compound & case & theory & remark & nuclear quadrupole coupling constant C_Q of ¹⁷O [MHz] & η (EFG) \\
\hline
amorphous InGaZnO4 of low density (5.53 g/cm³) & O atom (neighbours Zn at 2.02 Å (which has 3 O), In at 2.14 Å (5 O), In at 2.26 Å (5 O), In at 2.30 Å (6 O); 2.39 Å from the defect) at an O vacancy holding one H (charge +1; as H on metal; the missing O was bonded to 1 In and 2 Zn; nearest metals Zn at 1.5 Å, Zn at 1.6 Å, In at 2.5 Å, Ga at 2.9 Å and Zn at 3.4 Å) & r²SCAN & such values missed their lab check; a learned potential made the glass; the sign means little, as η is near 1 & 1.90 & 0.87 \\